First-principles data

| formula | symmetry | method | shear modulus [GPa] | Young's modulus [GPa] |
|---|---|---|---|---|
| Li$_2$GeSe$_3$ | Amm2, No. 38 | r2SCAN+rVV10 | 20 | 50 |
| ordered MnGe$_{0.25}$Si$_{0.75}$ | P2$_1$, No. 4 | DFT (r2SCAN) | 99 | 248 |